First-principles data

Crystal & Symmetry & Case & Method & Remark & Result \\
\hline
monoclinic Ca2Ta2O7 & P21, monoclinic & - & PBEsol & without LO-TO splitting & maximum zone-center phonon frequency (no LO-TO splitting) 886 cm-1 \\
tetragonal Co3NiCu2 & P4mm, tetragonal & (001)-plane biaxial strain: -0.5% & PET-OMat-S (machine-learned potential) & - & average volume per atom 11 Å³/atom \\
cubic Fr2NiF6 & Fm-3m, cubic & - & BEEF-vdW & - & computed band-gap energy 1.9 eV \\
Hf4Ni3Zn & P4/mmm & - & mBEEF & - & DOS within ~0.2 eV of E_F 0.719 states/eV per atom \\